DFT results

[HSE06] GeBi2Te4, two-dimensional (2D) nanosheet: theoretical smallest valence-to-conduction band gap at the same k-point = 0.900 eV